Calculated properties

crystal	symmetry	case	functional	result
intermetallic CoNiAl	Cm	+2% isotropic strain within the (001) plane	PBE	lattice constant a 12.60 Å; lattice constant b 2.840 Å; lattice constant c 4.007 Å; density 6.726 g/cm³; mean distance to the nearest neighbour 2.444 Å; shortest distance from Co to its first shell of neighbours 2.434 Å
ErGdIr2Ge4 (erbium gadolinium iridium germanide)	Immm	-	PBE+U	volume 19.3 Å³ per atom
rocksalt TaC	-	-	PBE	density of states within about 0.2 eV of the Fermi level 0.314 states/eV per atom; mean Fermi velocity 9.615 10⁵ m/s
intermetallic LiMg2Sn	Cm	-	LDA	density of states within about 0.2 eV of the Fermi level 0.330 states/eV per atom; mean Fermi velocity 8.968 10⁵ m/s
AgPdV2F11 (silver palladium vanadium fluoride)	P-1	-	PBE+U	largest spin moment on one atom 1.460 μB
InAlSb2 (indium aluminum antimonide)	Cm	+1% isotropic strain within the (100) plane	PET-OMat-S (machine-learned potential)	volume 26.4 Å³ per atom
ZrTiPt2Si4 (zirconium titanium platinum silicide)	Pm	-	PET-MAD-S 1.6 (machine-learned potential)	shear modulus (Hill average) 59.66 GPa; Young's modulus (Hill average) 158.0 GPa; Poisson's ratio (Hill average) 0.324; longitudinal speed of sound in a polycrystal 5.102 km/s; transverse speed of sound in a polycrystal 2.602 km/s; elastic Debye temperature 351.1 K
rutile TiO2	-	+2% [100] uniaxial strain, lateral dimensions fixed	PET-OMat-S (machine-learned potential)	energy relative to the unstrained cell 3.471 meV/atom; uniaxial stress, positive in tension 5.178 GPa